antiperovskite Sc3InN, compare: mixture by LDA against the same mixture relaxed again → energy above the competing phase assemblage in the local-density approximation -164 meV atom⁻¹
Zr4Ir in #87, compare: mixture by LDA against the same mixture relaxed again → energy above the competing phase assemblage in the local-density approximation 14 meV atom⁻¹
CsLaTe2 in #166, compare: mixture by LDA against the same mixture relaxed again → energy above the competing phase assemblage in the local-density approximation -71 meV atom⁻¹
BeGeP2 in I-42d, compare: mixture by LDA against the same mixture relaxed again → energy above the competing phase assemblage in the local-density approximation -25 meV atom⁻¹
YHf2N3 in #164, compare: mixture by LDA against the same mixture relaxed again → energy above the competing phase assemblage in the local-density approximation 7 meV atom⁻¹
LiCa2Si2 in #12, compare: mixture by LDA against the same mixture relaxed again → energy above the competing phase assemblage in the local-density approximation 34 meV atom⁻¹